Calculated properties

formula, case, theory, remark, result
OH-terminated amorphous SiO2 (4.1 OH nm⁻²), "reaction O-[C3H9Si]* + TiBr4 → O-TiBr3* + [C3H9Si]Br at a full inhibitor layer of (dimethylamino)trimethylsilane (bound by SiMe3(NMe2) + H* → SiC3H9* + C2H7N; 2.8 per nm²), less one molecule per cell,, at a gas pressure of 10 Pa, in a 1.45 nm² simulation cell", transition-state theory on r2SCAN+rVV10, not checked against measurements; one patch of a glass that a learned potential made; the slab has a lower form; with estimated vibrations, "base-10 logarithm of the per-site net rate in s⁻¹ at 250 °C, assuming no competing reactions -14.3; base-10 logarithm of the per-site net rate in s⁻¹ at 400 °C, assuming no competing reactions -11.2; base-10 logarithm of the per-site net rate in s⁻¹ at 550 °C, assuming no competing reactions -9.2"
a-HfO2 surface covered with fluorine at 6.7 atoms/nm², "reaction F* + Hf(NEtMe)4 → NEtMe* + HfF(NEtMe)3 (Hf(NEtMe)4 = tetrakis(ethylmethylamido)hafnium), at a gas pressure of 10 Pa, in a 1.19 nm² simulation cell", transition-state theory on HSE06-D3(BJ)//r2SCAN+rVV10, "r2SCAN+rVV10 missed its lab check on sticking probabilities; a higher saddle may lie on the way; crowded by its periodic images; one patch of a glass that a learned potential made; the product can fall back, so it assumes a further step that takes 1 s; the slab has a lower form", "base-10 logarithm of the per-site net rate in s⁻¹ at 150 °C, assuming no competing reactions -5.0; base-10 logarithm of the per-site net rate in s⁻¹ at 250 °C, assuming no competing reactions -1.1; base-10 logarithm of the per-site net rate in s⁻¹ at 350 °C, assuming no competing reactions 2.6; base-10 logarithm of the per-site net rate in s⁻¹ at 450 °C, assuming no competing reactions 3.9"
bare TiN(100) surface, "reaction Mo(cht)(CO)3 → C10H7MoO3* + H* (by C-H scission, on the surface's metal atoms; Mo(cht)(CO)3 = tricarbonyl(cycloheptatriene)molybdenum) at a full inhibitor layer of ethanol (bound by EtOH → C2H5O* + ½ H2; 6.7 per nm²), at a gas pressure of 10 Pa, in a 1.78 nm² simulation cell", transition-state theory on rev-vdW-DF2//r2SCAN+rVV10, "not checked against measurements; from a constrained structure, not a true saddle; its electronic state is in doubt; other bonds change too; the final products' energy is unknown; with estimated vibrations", "base-10 logarithm of the per-site net rate in s⁻¹ at 150 °C, assuming no competing reactions -38.0; base-10 logarithm of the per-site net rate in s⁻¹ at 250 °C, assuming no competing reactions -31.4; base-10 logarithm of the per-site net rate in s⁻¹ at 350 °C, assuming no competing reactions -26.8"
bare (110) face of tungsten, "reaction Si(OH)(OtBu)3 → Si(OtBu)3* + OH* (Si(OH)(OtBu)3 = tris(tert-butoxy)(hydroxy)silane) at a full inhibitor layer of (dimethylamino)trimethylsilane (bound by SiMe3(NMe2) → SiC5H14N* + ½ H2; 2.0 per nm²), at a gas pressure of 10 Pa, in a 1.48 nm² simulation cell", transition-state theory on r2SCAN+rVV10, "not checked against measurements; a product has no bond to the surface, and might desorb; an unconfirmed saddle; its electronic state is in doubt; other bonds change too; with estimated vibrations", "base-10 logarithm of the per-site net rate in s⁻¹ at 150 °C, assuming no competing reactions -33.0; base-10 logarithm of the per-site net rate in s⁻¹ at 250 °C, assuming no competing reactions -27.6; base-10 logarithm of the per-site net rate in s⁻¹ at 350 °C, assuming no competing reactions -23.8"
bare (111) face of copper, "reaction [C5H7O2]* + Ru(PhEt)(Et-chd) → [C5H7O2]Ru(PhEt)* + Et-chd (Ru(PhEt)(Et-chd) = (1-ethyl-1,4-cyclohexadiene)(ethylbenzene)ruthenium) at a full inhibitor layer of acetylacetone (enol) (bound by Hacac → C5H7O2* + ½ H2; 2.7 per nm²), at a gas pressure of 10 Pa, in a 1.48 nm² simulation cell", transition-state theory on rev-vdW-DF2//r2SCAN+rVV10, "not checked against measurements; from a constrained structure, not a true saddle; the true top may be higher; with estimated vibrations", "base-10 logarithm of the per-site net rate in s⁻¹ at 150 °C, assuming no competing reactions -13.9; base-10 logarithm of the per-site net rate in s⁻¹ at 250 °C, assuming no competing reactions -11.1; base-10 logarithm of the per-site net rate in s⁻¹ at 350 °C, assuming no competing reactions -9.2"